First-principles data

Crystal & Space group & Method & Result \\
\hline
RbHgCdBr5 & C2/c & r²SCAN+rVV10 & average QTAIM charge of Rb 0.86 e; average QTAIM charge of Hg 0.70 e; average QTAIM charge of Cd 1.10 e; average QTAIM charge of Br -0.53 e \\
Ti5ZnN6 & No. 12 & r2SCAN & average QTAIM charge of Zn 1.22 e; average QTAIM charge of Ti 1.89 e; average QTAIM charge of N -1.78 e \\
BiTl2CsBr6 & No. 146 & r²SCAN+rVV10 & average QTAIM charge of Cs 0.86 e; average QTAIM charge of Tl 0.69 e; average QTAIM charge of Bi 1.54 e; average QTAIM charge of Br -0.63 e \\
H-type La2Si2O7 & P-1 & r2SCAN & average QTAIM charge of La 2.26 e; average QTAIM charge of Si 3.31 e; average QTAIM charge of O -1.59 e \\